With rSCAN, we obtain for NiSe [Fm-3m] (+1.5% biaxial strain in the (001) plane) a density of states within about 0.2 eV of the Fermi energy of 0.672 states/eV per atom and an average Fermi velocity of 7.355 10⁵ m/s.